Calculated properties

With r2SCAN+rVV10, we obtain for ordered Hf0.5Zr0.5S3(001) surface in Pm (terminated by 2 S over Hf, from the bulk band edges) an EA of 4.99 eV.
Calculations on the (21-34) surface of NaSnS2 in R-3m (ending in NaSnS2 over NaSnS2) with r2SCAN yield an average surface stress (fxx + fyy)/2 (positive in tension) of 0.6 N/m.